Calculated properties

ordered Ba₀.₅Ca₀.₅Mg₀.₇₅Cd₀.₂₅ [No. 35], periodic 2/2 multilayer by HSE06 hybrid DFT -> V/N 36 Å3/atom